{"compound": "tetragonal AgCuSrTe2", "space_group": "#119", "method": "PBEsol+D3", "volume [A^3/atom]": 24.6}
{"compound": "In2B2N3As", "space_group": "Pmm2", "method": "HSE", "volume [A^3/atom]": 13.8}
{"compound": "monoclinic Cl2F4KRbTi", "space_group": "#8", "method": "r2SCAN+D3(BJ)-ATM", "volume [A^3/atom]": 19.8}
{"compound": "tetragonal O5SiV2", "space_group": "#141", "system": "uniaxial strain ∥ [001]: -4.5%, transverse dimensions constant", "method": "GGA-PBEsol", "remark": "doubtful: two programs disagree under PBEsol", "energy difference ΔE with respect to the unstrained lattice [meV per atom]": 17.33}